First-principles data

According to HSE06, a Zn substitutional on Ga next to a Zn substitutional on Ga in GaN (gallium nitride) (q = 0, S = 1, approx. Cs point group) (remark: probably depends on the cell's size) has a net spin on all the Ga atoms of -0.09 electrons, a net spin on all the N atoms of 2.00 electrons and a net spin on all the Zn atoms of 0.09 electrons.
At the r²SCAN on HSE06 geometries level, S on O's site in beta-Ga2O3 [C2/m] (charge +1, spin 1/2, on the O site with 3 Ga at a mean 1.91 Å, about C1 symmetry) (remark: this charge is never the stable one) shows a net spin on all the Ga atoms of 0.02 electrons, a net spin on all the O atoms of 0.46 electrons and a net spin on all the S atoms of 0.53 electrons.